Simulation summary

With DFT-PBEsol, we obtain for the (110) surface of Ba2MgSeO6 (Fm-3m) (t_film = 11.2 Å) an electron affinity of 4.66 eV.
Calculations on the (010) surface of Cd3Se2Te (Cc) (t_film = 11.4 Å) with r2SCAN+rVV10 (remark: doubtful: it includes the strain energy of another functional's geometry) yield a surface energy of 0.38 J/m2.
With N12, we obtain for Ca_{Pu} in plutonium trichloride (P6_3/m) (on 1 of 6 sublattice sites) a net spin moment of the cell of 24 μB and a largest spin moment on one atom of 4.819 μB.
Calculations on L10 AuCu (P4/mmm) with HSE12s yield a density of states within about 0.4 eV of the Fermi level of 0.232 states/eV per atom.
With DFT-PBEsol, we obtain for the (110) surface of Mg2NbPd3 (P4/mmm) (t_film = 4.1 Å) a density of states within about 0.2 eV of the Fermi level of 0.801 states/eV per atom.
With DFT-PBEsol, we obtain for the (110) surface of In2Ti2O7 (C2/m) (t_film = 5.2 Å) a surface energy of 0.96 J/m2.
Calculations on Nb4Pd3Pt9 (Cm) with DFT-r2SCAN yield a volume of 15.6 Å³/atom.
Calculations on the (010) surface of SrTaF7 (P2_1/m) (t_film = 3.6 Å) with HSE12s (remark: doubtful: it includes the strain energy of another functional's geometry) yield a surface energy of 0.32 J/m2.